Task: estimate the GGA-PBEsol result for an Al-for-Mg substitution in cubic AuMgCa4 in #216 (1 in every 4 substituted).
Answer: DOS within ~0.4 eV of EF 0.899 states/eV per atom

Q: What does r²SCAN give for neutral interstitial Po in cubic lanthanum polonide in #225 (supercell of 32 atoms)?
A: The DOS within ~0.4 eV of EF is 0.740 states/eV per atom.

Q: What does GAM give for a neutral Y monovacancy in hexagonal In4Ir2Y3 in #174 (supercell of 27 atoms)?
A: The DOS within ~0.4 eV of EF is 0.645 states/eV per atom.

Task: estimate the HSE result for a neutral Ir monovacancy (site 2 of 2) in trigonal ZnIr2Mg3Si2 in #156 (supercell of 32 atoms) (remark: doubtful).
Answer: DOS within ~0.4 eV of EF 0.144 states/eV per atom